Simulation summary

formula, symmetry, system, functional, remark, result
InGaB2P4, Amm2, "Hf substituting for In, 1 in 4", DFT-r2SCAN, -, lattice parameter a 3.482 Å; b-axis length 7.029 Å; unit cell dimension c 10.90 Å; mean dopant–neighbour distance over the 4 closest atoms 2.440 Å; relative change in volume per atom -0.893 %
HgInPSe, R3m, -, DFT-HSE06, -, lattice parameter a 4.238 Å; unit cell dimension c 21.09 Å
TiCu6Al, "Pmm2, no. 25", -, DFT-PBEsol, -, lattice parameter a 4.261 Å; b-axis length 5.093 Å; unit cell dimension c 4.501 Å
SrGe2O5, "P-1, no. 2", "Al at the Ge position (Al_Ge) (site 1 of 3), 1 in every 8 substituted", DFT-r2SCAN, -, lattice parameter a 5.575 Å; b-axis length 5.621 Å; unit cell dimension c 6.997 Å; mean dopant–neighbour distance over the 6 closest atoms 1.922 Å; relative change in volume per atom 0.712 %
KBiSe2, R3m, -, DFT-r2SCAN, -, lattice parameter a 4.259 Å; unit cell dimension c 23.54 Å
La3MnGaSe7, "P6_3, no. 173", "P at the Se position (P_Se) (site 2 of 3), 1 in every 28 substituted", DFT-r2SCAN, not the ground state, lattice parameter a 10.59 Å; unit cell dimension c 6.449 Å; average distance from the impurity site to its closest neighbour 2.303 Å; relative change in volume per atom -0.441 %
scheelite-type lutetium vanadate, "I4_1/a, no. 88", "Sb at the vanadium position (Sb_V), 1 in every 4 substituted", DFT-HSE06, -, lattice parameter a 5.026 Å; unit cell dimension c 11.02 Å; mean dopant–neighbour distance over the 4 closest atoms 1.871 Å; relative change in volume per atom 2.027 %
Zr3Au2Zn4, "C2/m, no. 12", -, DFT-r2SCAN, -, lattice parameter a 9.800 Å; b-axis length 4.492 Å; unit cell dimension c 8.346 Å; volumetric mass density 9.869 g/cm^3; mean nearest-neighbour (NN) spacing 2.692 Å; interaxial angle β in the conventional cell 121.7 deg
Li2TeI6, "R-3, no. 148", -, HSE06+D3, -, lattice parameter a 7.290 Å; unit cell dimension c 21.03 Å; volumetric mass density 4.647 g/cm^3; mean nearest-neighbour (NN) spacing 2.941 Å; average spacing between neighboring layers 7.009 Å
IrO2, Pa-3, "H substituting for O, 6.25% H", DFT-r2SCAN, -, lattice parameter a 4.869 Å; mean dopant–neighbour distance over the 3 closest atoms 1.946 Å; relative change in volume per atom -0.697 %
BaScO3, "Pm-3m, no. 221", "In at the Sc position (In_Sc), 1 in every 8 substituted", DFT-r2SCAN, -, lattice parameter a 4.182 Å; mean dopant–neighbour distance over the 6 closest atoms 2.122 Å; relative change in volume per atom 0.442 %
LaCr2Ge2C, "P4/mmm, no. 123", -, DFT-PBEsol, -, lattice parameter a 4.002 Å; unit cell dimension c 5.545 Å; volumetric mass density 7.484 g/cm^3; mean nearest-neighbour (NN) spacing 2.289 Å; mean nearest-neighbour (NN) distance of germanium for a coordination number of 14 2.906 Å